Simulation summary

| Crystal | Symmetry | System | Method | Remark | Result | experimental value |
|---|---|---|---|---|---|---|
| CoZnO₂ | P6̄m2, #187 | - | MACE-MPA-0 (machine-learned potential) | - | single-crystal elastic constant C44 51.70 GPa; Hill-averaged Poisson ratio 0.352; polycrystalline longitudinal elastic wave velocity vl 5.563 km s⁻¹; polycrystalline transverse sound velocity 2.659 km s⁻¹; elastic Debye temperature θD 390.9 K | - |
| Al₂NP | R3m, #160 | - | PBE | - | V/N 15.3 Å3/atom | - |
| Nb₂MoN₃ | P6̄m2, #187 | ε_[11̄00] = -3%, uniaxial | r2SCAN | - | mean transverse normal strain 0.790 % | - |
| NiAs-type PtSb | P63/mmc | -2% biaxial strain in the (11-20) plane | PBE | - | a-axis length 4.189 Å; length of lattice vector c 5.426 Å; ρ_calc 12.49 g cm⁻³; mean distance to the closest neighbouring atom 2.747 Å; min. Sb–1NN distance 2.780 Å; largest Sb–ligand distance in the first coordination shell 2.805 Å | unstrained PtSb (NiAs type, P63/mmc): a = 4.13 Å (X-ray diffraction) |
| Y2AsPS8 | I-4m2 | - | SevenNet-l3i5 (machine-learned potential) | - | formation energy per atom -0.85 eV per atom | - |
| La4InSnSi4 | P4/m | at 4.5 GPa | PBE | - | a-axis length 7.342 Å; length of lattice vector c 4.429 Å; ρ_calc 6.271 g cm⁻³; mean distance to the closest neighbouring atom 2.766 Å; min. Sn–1NN distance 2.984 Å; largest Sn–ligand distance in the first coordination shell 2.984 Å | - |
| In₂Te₃ | - | 2D sheet, under an in-plane biaxial strain of +2% | PBEsol | doubtful | electronic density of states near the Fermi level (within about 0.2 eV) 0.419 states/eV per atom; E(ε) − E(0) 5.817 meV/atom | - |
| Hf₂ZrSnO₈ | P4̄m2, #115 | - | PBEsol | - | formation energy per atom -3.11 eV per atom | - |
| ScBa₂NbO₆ | P4/mmm, #123 | (001) in-plane biaxial strain of +4.5% | PBEsol | doubtful | harmonic average of the effective mass of holes over crystal directions 1.587 m_e | - |
| PbSnAs₂ | R3m, #160 | - | PBEsol | - | electronic density of states near the Fermi level (within about 0.2 eV) 0.479 states/eV per atom | - |
| cooperite (PtS) | - | shear strain of +1.8% between the [110] and [001] directions | GFN1-xTB (tight binding) | doubtful: it relaxed to a cell whose proportions differ from the given one's by over 8%; without LO-TO splitting | top zone-centre optical mode 370 1/cm | - |
| AuScSSe | R3m, #160 | - | PBE | - | V/N 20.7 Å3/atom | - |
| KNaNiF₄ | Fmm2, #42 | - | PBE+U | - | V/N 14.7 Å3/atom | - |
| GaAl₂P₃ | I4̄m2, #119 | - | PBE | doubtful | electron effective mass 0.35 m_e | - |
| In₂GaSeS₃ | P3m1, #156 | - | PBE+D3 | - | formation energy per atom -0.58 eV per atom | - |
| VS2 | - | sheet | PBE | - | mean distance to the closest neighbouring atom 2.359 Å; thickness t measured between outermost atomic centres 2.946 Å; a-axis length 3.191 Å; avg. NN distance at the V site (6 neighbors) 2.359 Å | - |